DFT results

| Formula | Space group | Case | Theory | Remark | Result |
|---|---|---|---|---|---|
| ordered BaSe0.5S0.5 | P4/mmm, No. 123 | +2.4% isotropic strain within the (001) plane | MACE-MPA-0+D3(BJ) (machine-learned potential) | - | frequency of the lowest Γ-point optical mode (negative values denote imaginary frequencies) 56.10 cm-1 |
| ordered Si0.5Ge0.5 | P-3m1, No. 164 | +1.2% isotropic strain within the (0001) plane | PET-OMat-S (machine-learned potential) | - | frequency of the lowest Γ-point optical mode (negative values denote imaginary frequencies) 57.46 cm-1 |
| strontium zirconium tin oxide (Sr2ZrSnO6) | C2/m, No. 12 | - | rigid-ion Morse (force field) | - | frequency of the lowest Γ-point optical mode (negative values denote imaginary frequencies) 45.57 cm-1 |
| Ta2MoHg intermetallic | Fm-3m, No. 225 | at 8 GPa | r2SCAN | - | frequency of the lowest Γ-point optical mode (negative values denote imaginary frequencies) 129.5 cm-1 |
| niobium phosphide (NbP) | I41md, No. 109 | +0.5% isotropic strain within the (001) plane | PET-OMat-S (machine-learned potential) | - | frequency of the lowest Γ-point optical mode (negative values denote imaginary frequencies) 176.8 cm-1 |
| ordered In0.5Ga0.5Se | - | 2D sheet | PET-OMat-S (machine-learned potential) | - | frequency of the lowest Γ-point optical mode (negative values denote imaginary frequencies) 40.21 cm-1 |
| wurtzite InN | - | - | PET-OMat-S (machine-learned potential) | - | frequency of the lowest Γ-point optical mode (negative values denote imaginary frequencies) 87.31 cm-1 |
| gallium selenide (GaSe) | - | 2D sheet, in-plane uniaxial ε = +1.5%, ⊥ shortest lattice translation | PBE | - | frequency of the lowest Γ-point optical mode (negative values denote imaginary frequencies) 53.85 cm-1 |
| wurtzite InAs | P63mc | +1.2% biaxial strain in the (11-20) plane | SevenNet-l3i5 (machine-learned potential) | - | frequency of the lowest Γ-point optical mode (negative values denote imaginary frequencies) 48.84 cm-1 |
| lithium silver germanide (LiAg2Ge) | Fm-3m, No. 225 | same cell size and shape as LiAg2In | MACE-MPA-0 (machine-learned potential) | - | frequency of the lowest Γ-point optical mode (negative values denote imaginary frequencies) 63.90 cm-1 |
| ordered CdTe0.5Se0.5 | P-4m2, No. 115 | -1.5% isotropic strain within the (001) plane | bond-order (force field) | - | frequency of the lowest Γ-point optical mode (negative values denote imaginary frequencies) 78.68 cm-1 |
| ordered Ge0.75Si0.25 | P-4m2, No. 115 | - | GFN1-xTB (tight binding) | - | frequency of the lowest Γ-point optical mode (negative values denote imaginary frequencies) 68.95 cm-1 |
| PdAu2Cu3Sn2 intermetallic | Pm, No. 6 | - | PET-OMat-S (machine-learned potential) | - | frequency of the lowest Γ-point optical mode (negative values denote imaginary frequencies) 46.13 cm-1 |
| silver bismuth oxide (AgBiO2) | C2/c, No. 15 | same cell size and shape as NaBiO2 | MACE-MPA-0 (machine-learned potential) | - | frequency of the lowest Γ-point optical mode (negative values denote imaginary frequencies) 52.64 cm-1 |
| Hf3S4Se2 | P3m1, No. 156 | - | PET-MAD-S 1.6+D3(BJ) (machine-learned potential) | - | frequency of the lowest Γ-point optical mode (negative values denote imaginary frequencies) 11.76 cm-1 |
| hcp Hf | - | (10-10) plane strained biaxially by +1.5%, remaining dimensions unchanged | PBEsol | - | frequency of the lowest Γ-point optical mode (negative values denote imaginary frequencies) 77.56 cm-1 |
| GeBiGaTe4 | I-4m2, No. 119 | - | PET-OMAD-S (machine-learned potential) | - | frequency of the lowest Γ-point optical mode (negative values denote imaginary frequencies) -85.08 cm-1 |
| MoSeTe | P-3m1 | -2.4% biaxial strain in the (0001) plane | PET-OMAD-S+D3(BJ) (machine-learned potential) | - | frequency of the lowest Γ-point optical mode (negative values denote imaginary frequencies) 32.55 cm-1 |
| WMo2 | P-3m1 | - | PET-OMat-S (machine-learned potential) | - | frequency of the lowest Γ-point optical mode (negative values denote imaginary frequencies) 174.9 cm-1 |
| Ta3Al5 intermetallic | Pmmm, No. 47 | - | PET-OMAD-S (machine-learned potential) | - | frequency of the lowest Γ-point optical mode (negative values denote imaginary frequencies) 108.7 cm-1 |
| VSe2 | - | sheet, +2.4% biaxial strain in its plane | SevenNet-0 (machine-learned potential) | not the ground state | frequency of the lowest Γ-point optical mode (negative values denote imaginary frequencies) 112.2 cm-1 |
| HfVWC2 | R3m | - | PET-OMAD-S (machine-learned potential) | - | frequency of the lowest Γ-point optical mode (negative values denote imaginary frequencies) 89.55 cm-1 |
| Cd2AsCl | P3m1, No. 156 | ε = +2% along [0001], all other strain components zero | MACE-MPA-0 (machine-learned potential) | doubtful: it relaxed to a cell whose proportions differ from the given one's by over 8% | frequency of the lowest Γ-point optical mode (negative values denote imaginary frequencies) -26.37 cm-1 |
| Al2AsP | P-4m2 | on the lattice of Ga2AsP | PBE | - | frequency of the lowest Γ-point optical mode (negative values denote imaginary frequencies) 121.3 cm-1; orientationally averaged electronic relative permittivity ε_r,∞ 8.814; static refractive index n(0) averaged over directions 2.969 |